Calculated properties

We ran r2SCAN molecular dynamics on the recoil ejection of Br from the surface of Br-modified Mo(110) (3.6 Br nm⁻² added to the bare surface) (momentum imparted along the outward normal to the topmost atom, Br, held to the surface by 3 Br-Mo bonds, 0.84 nm² surface cell at 0 K) (remark: not checked against measurements) and found that its estimated final outward KE of ejected Br following a recoil of 4.458 eV is 0.17 eV and its estimated final outward KE of ejected Br following a recoil of 6.124 eV is 1.86 eV.